r2SCAN+rVV10 run on OH/H₂O-terminated GaN(0001) (3:1, one ligand on every top Ga) after HF adsorption at 3.8 nm⁻², 1.05 nm² cell (remark: a rebuilt layer, which a real surface needn't reach; from a provisional projection; the polar slab has an unscreened field; the starting surface has a lower form) finished: mean ICOHP per H-N bond, added H with 1 N neighbors = -9.27 eV, mean H-N bond order (ICOBI) for added H bonded to 1 N = 0.85
PBE0-D3(BJ) on r2SCAN+rVV10 geometries run on Al₂SiO₅ glass, reaction Al-O + HCl → Al-Cl + H-O of one molecule with one Al-O bond, at one 1.81 Å bond picked as typical, with the attacked Al bonded to 4 O, and the leaving O to 1 Si and 2 Al at angles of 112° and 122° to the bond (remark: barely checked against measurements; a learned potential made the glass; other bonds change too; probably about 0.2 eV too low, to judge by coupled cluster on molecules; the search is unsure in glasses with a metal) finished: E(TS) − E(free molecule) − E(empty glass) = 1.95 eV
DFT-r2SCAN run on interstitial Ir in a-C:H (36 at.% H), charge -1, mean over cells' lowest sites (remark: the glass is a bond-switching model; charge or spin leaves the guest in some cells) finished: Ir Bader charge = 0.41 e, total magnetic moment = 0.0 Bohr magnetons
HISS run on interstitial hydrogen in amorphous indium zinc oxide (In:Zn = 1:2), Fermi level at the conduction band minimum, against ½H2 (remark: a learned potential made the glass; the activation energy is too high, to judge by measurements) finished: SD over samples of E_f,min + Em,LR, q = +1 = 0.15 eV
DFT-r2SCAN run on sapphire (alumina), La–O defect pair (La_Al–Oᵢ), charge 0, C1 symmetry, local vibrational mode: the highest of 2, mainly a stretch of O-O (remark: its lab check passed, but had no case like this) finished: ν_harm(¹⁸O) − ν_harm(¹⁶O) for isotopic substitution of the defect O = -31.3 cm⁻¹, change in harmonic vibrational wavenumber when one ¹⁶O located 1.43 Å from the defect's oxygen is replaced by ¹⁸O = -26.4 cm⁻¹
r2SCAN+rVV10 run on bare Co(0001) slab, C atom (bonded to 3 H and C) of intact adsorbed BuNH2, coverage 1.19 per nm² finished: length of the shortest carbon–hydrogen bond = 1.09 Å, largest bonded C–H distance = 1.10 Å, carbon–carbon bond length = 1.52 Å, height relative to the topmost heavy atom of the surface before adsorption = 3.6 Å
r2SCAN+rVV10 on rescaled rev-vdW-DF2 geometries run on hafnium replacing one silicon atom in the outermost layer of the (210) surface of TiSi terminated by silicon and titanium, axes b < c < a (remark: the same calculation in rev-vdW-DF2 missed its lab check on pure metals) finished: formation energy of substitutional Hf on the Si site (referenced to the elemental solids) = 2.97 eV, E_seg (vs. equivalent site 5.0 Å deep, negative when this site is preferred) = -0.73 eV
DFT-PBEsol run on bare p(2x2) Ge(100) slab with buckled Ge–Ge dimers, band of the symmetric N-C stretch of CH3 bonded to N (one mode per cell) at the reacting site after the step SiMe3(NMe2) → SiMe3* + NMe2*, 1.3 nm² cell (remark: the product may have lower forms) finished: ⟨d⟩ of the stretching bonds = 1.445 Å
rev-vdW-DF2 run on chd adsorbed on Rh(111) precovered with 1.9 (EtCp) per nm², 1.57 nm² cell, chd: 1,3-cyclohexadiene (remark: this method missed its lab check on clean surfaces) finished: E_ads (negative if bound) = -2.06 eV
DFT-r2SCAN run on ScAl (space group Pm-3m, #221), Fe diffusing by the vacancy mechanism, on Al's site, paired with a vacancy of Al, rich limits set by the pure elements or spontaneous vacancies, ignoring other compounds (remark: this method missed its lab check; the whole cell distorts, so it may depend on the cell's size; an upper bound; diffusion in real samples may be far faster) finished: activation energy of diffusion with equilibrium vacancies, Sc-rich = 3.26 eV, activation energy of diffusion with equilibrium vacancies, Al-rich = 4.24 eV
harmonic transition-state theory on optB88-vdW//rev-vdW-DF2 run on decomposition of surface-bound AlCl₃ to surface-bound AlCl₂ and Cl on Ir(111) with 4.8 coadsorbed AlCl per nm², 1.03 nm² cell (remark: the same calculation in rev-vdW-DF2 missed its lab check on clean surfaces' barriers) finished: base-10 logarithm of the per-site reverse rate constant in s⁻¹ at 300 °C and unit coverages = 10.6, log10 of the reactive uptake coefficient at 300 °C, excluding site blocking by the layer = 0.0
PBEsol on r2SCAN geometries run on substitutional Ga on the Ta site in amorphous Ta₅₀C₂₅N₂₅, mean over sites (remark: not checked against measurements; a learned potential made the glass; only 2 sites gave a value; sites were chosen for an easy hop of the host's atom) finished: vacancy-mediated migration barrier into an adjacent Ta vacancy = 0.13 eV
harmonic transition-state theory on RPBE//rev-vdW-DF2 run on reaction N2H4* → 2 NH2* on Mo(110) precovered with 1.1 PhMe per nm², 1.75 nm² cell (remark: any barrier to entering the layer is left out) finished: log10 of the reactive uptake coefficient at 300 °C, excluding site blocking by the layer = -0.3
DFT-r2SCAN run on amorphous oxide of Ga and Zn in the atomic ratio 1:5, Zn atom (bonded to 4 O; 3.77 Å from the defect) at interstitial H (charge +1; as a hydroxyl; nearest metals Zn at 2.5 Å, Ga at 2.5 Å, Zn at 2.5 Å, Zn at 2.6 Å and Zn at 2.7 Å) (remark: such values missed their lab check; a learned potential made the glass) finished: ⁶⁷Zn quadrupolar coupling constant C_Q = -16.0 MHz, quadrupolar asymmetry parameter ηQ = 0.70
r2SCAN+rVV10 run on α-cristobalite SiO2(101) with 4.9 single silanols per nm², reaction O-Zr(NMe2)3* + O3 → O-Zr(NMe2)2(NMeCH2-OOOH)* (oxidant's insertion; following O-H* + Zr(NMe2)4 → O-Zr(NMe2)3* + HNMe2; the grafted Zr is bonded to one O and one OH of the surface), 1.63 nm² cell (remark: not checked against measurements; the starting surface has a lower form) finished: reaction energy at the most stable site found, from separated reactants to product = -2.82 eV
DFT-r2SCAN run on platinum (space group Fm-3m, #225), interstitial He atom (Heᵢ), most stable site, He next to 2 Pt, He taken from He gas (remark: not checked against measurements; run without spin, though r2SCAN would give the crystal moments) finished: E_sol (no ZPE) = 5.00 eV, dissolution energy including zero-point vibrational energy = 5.11 eV